Simulation summary

With r2SCAN, we obtain for Ta2Mo3Fe (R-3m, No. 166) a net magnetic moment μ of 0.55 μ_B/atom.
Calculations on MnPd2Ga (I4/mmm, No. 139) with HSE06 yield a net magnetic moment μ of 1.15 μ_B/atom.
Calculations on the (1 0 0) face of high-pressure uranium trioxide (10.4 Å thick film) with HSE06 yield an EA of 4.26 eV.
Calculations on a tin dopant on a gallium site (site 2 of 3) in Ca2Pd3AuGa4 (C222, No. 21) (substitution level 1/12) with HSE06 (remark: doubtful: the cells may differ in a second way, such as a distortion that only some of them made, so their differences needn't come from the stated change) yield a D(E) averaged from about 0.4 eV below to about 0.4 eV above E_F of 0.414 states/eV per atom.
With SCAN+rVV10, we obtain for Sn2TaSe6 (R-3, No. 148) a D(E) averaged from about 0.4 eV below to about 0.4 eV above E_F of 0.273 states/eV per atom.
Calculations on Cd2SSe (I-42d, No. 122) with Stillinger-Weber (force field) yield a bulk modulus B of 57 GPa.
Calculations on a neutral oxygen monovacancy (site 1 of 3) in Mn3TeO8 (C2/m, No. 12) (36-atom cell, μ_i = μ_i(pure element)) with HSE06 (remark: not the ground state; doubtful: it includes the strain energy of another functional's geometry) yield a ΔE_f of 2.35 eV.
With r2SCAN+rVV10, we obtain for the (1 1 0) face of Ti2CoGa (P4/mmm, No. 123) (9.8 Å thick film) an E_surf of 2.00 J/m^2.
With optB88-vdW, we obtain for the (10-10) face of Rb2AuCl (R-3m, No. 166) (5.4 Å thick film) an EA of 2.15 eV.
With r2SCAN, we obtain for a vanadium dopant on an indium site (6-fold site) in In3S4 (I41/amd, No. 141) (substitution level 1/12) (remark: doubtful: it includes the strain energy of another functional's geometry) a ΔE_sub of -1.72 eV.
With MACE-MPA-0 (machine-learned potential), we obtain for Ni5Sn (Cmmm) a mean atomic volume of 12.3 Å^3/atom.
With PBEsol, we obtain for a bismuth dopant on an antimony site (next to 1 Au, 2 Pd and 1 Sb) in Pd3AuSb8 (R-3, No. 148) (substitution level 1/16) a ΔE_sub of 0.27 eV.